Simulation summary

crystal, system, functional, remark, core-level Hf 4f7/2 binding-energy shift (relative to the substrate's own line) [eV]
"hydroxylated m-HfO2(-111) with 2.3 terminal OH, 2.3 bridging OH and 2.3 H2O per nm²", "surface Hf atom (bonded to 6 O, and to O of the adsorbate; 2.0 Å below the adsorbate-free surface's top heavy atom) beside intact adsorbed acetylacetone (enol), θ = 0.76 nm⁻²", PBEsol ΔSCF on r2SCAN+rVV10 geometries, "its lab check passed, but had no case like this; at best metastable, as a reacted form is lower; less sure for a transition metal in a compound", 0.26